Calculated properties

a single Cl$_2$ molecule on a free-standing nanoporous h-BN monolayer (one N and its three nearest neighbours removed, 6 pore-edge atoms substituted by O) (at the equilibrium physisorption geometry) was studied in r2SCAN+rVV10, where its distance d$_{CM}$ along the surface normal from the sheet's mid-plane to the centre of mass equals 2.61 Å, its in-plane radial distance r of the center of mass from the defect center equals 0.53 Å, its acute angle between the molecule's axis and the sheet's normal equals 53 degrees, its net charge of the molecule from Bader analysis equals -0.01 e, its closest Cl(molecule)···O(sheet) contact equals 3.07 Å and its closest Cl(molecule)···B(sheet) contact equals 3.44 Å.

free-standing porous graphene (one hexagon of six atoms removed, all 6 edge atoms singly H-terminated) with one N$_2$ molecule on it (at the equilibrium physisorption geometry) was studied in r2SCAN+rVV10, where its distance d$_{CM}$ along the surface normal from the sheet's mid-plane to the centre of mass equals 2.64 Å, its in-plane radial distance r of the center of mass from the defect center equals 0.61 Å, its acute angle between the molecule's axis and the sheet's normal equals 32 degrees, its net charge of the molecule from Bader analysis equals 0.00 e, its closest N(molecule)···H(sheet) contact equals 2.79 Å and its N-N bond length in the molecule equals 1.098 Å.